We ran PBEsol on Al randomly substituted for Rh in RhAl in Pm3̄m, No. 221 (6.1 defects per 100 lattice sites, i.e. 12% of the Rh sublattice) and found that its d_min(Rh–Rh) is 2.93 Å, its d_min(Rh–Al) is 2.47 Å and its d_min(Al–Al) is 2.60 Å.